First-principles data

Zr₂SrO₅ in P1
functional: r²SCAN
ρ_calc: 5.17 g/cm³
energy above the convex hull of competing phases: 44 meV atom⁻¹
E_coh: 7.03 eV/atom

Sn₅C in R3̄m
functional: r²SCAN
ρ_calc: 5.16 g/cm³
energy above the convex hull of competing phases: 58 meV atom⁻¹
E_coh: 3.93 eV/atom
total DOS at the Fermi energy: 0.07 per eV per atom

Mn₂Na₃P₃ in R3̄m
functional: r²SCAN
ρ_calc: 2.44 g/cm³
energy above the convex hull of competing phases: 367 meV atom⁻¹
E_coh: 2.78 eV/atom
total DOS at the Fermi energy: 0.43 per eV per atom

FeGeAs in Pmn2₁
functional: r²SCAN
ρ_calc: 7.03 g/cm³
energy above the convex hull of competing phases: 136 meV atom⁻¹
E_coh: 3.75 eV/atom
total DOS at the Fermi energy: 0.15 per eV per atom

CrV₂H₆ in Immm, ISPIN = 1
functional: r²SCAN
ρ_calc: 4.97 g/cm³
E_coh: 3.09 eV/atom
total DOS at the Fermi energy: 0.565 per eV per atom

VMnMg₂O₄ in Pmma
functional: r2SCAN+U
ρ_calc: 4.57 g/cm³

palladium diarsenide (PdAs₂) in Pnnm, ISPIN = 1
functional: r2SCAN+rVV10
ρ_calc: 7.62 g/cm³
E_coh: 3.85 eV/atom
total DOS at the Fermi energy: 0.249 per eV per atom
observed: PdAs2 (pyrite, Pa-3): density = 7.93 g/cm³ (single crystal, calculated from the measured unit cell)

BaMnTaN3 in P21/c
functional: r²SCAN
ρ_calc: 7.03 g/cm³
energy above the convex hull of competing phases: -9 meV atom⁻¹
E_coh: 5.72 eV/atom

HfCo₂ZnO₆ in R3
functional: r2SCAN+U
ρ_calc: 7.58 g/cm³
energy above the convex hull of competing phases: 166 meV atom⁻¹

Mo₃MgO₆ in C2
functional: r2SCAN+U
ρ_calc: 5.94 g/cm³
energy above the convex hull of competing phases: 44 meV atom⁻¹

Ag₂Y₂CaO₅ in Immm
functional: r²SCAN
ρ_calc: 5.80 g/cm³
energy above the convex hull of competing phases: 126 meV atom⁻¹
E_coh: 5.53 eV/atom

RhGaO₃ in R3̄, ISPIN = 1
functional: r2SCAN+U
ρ_calc: 7.19 g/cm³

SnAl₂Mn in P4/nmm
functional: r²SCAN
ρ_calc: 5.22 g/cm³
energy above the convex hull of competing phases: 60 meV atom⁻¹
E_coh: 3.56 eV/atom
total DOS at the Fermi energy: 0.36 per eV per atom

NiSb₃O₆ in P1̄
functional: r2SCAN+U+rVV10
ρ_calc: 5.89 g/cm³
energy above the convex hull of competing phases: 63 meV atom⁻¹

InAlSi2S6 in P1
functional: r²SCAN
ρ_calc: 2.82 g/cm³
energy above the convex hull of competing phases: 18 meV atom⁻¹
E_coh: 4.15 eV/atom

AlLaSiS₅ in Pna2₁
functional: r2SCAN+rVV10
ρ_calc: 3.44 g/cm³
energy above the convex hull of competing phases: 32 meV atom⁻¹
E_coh: 5.00 eV/atom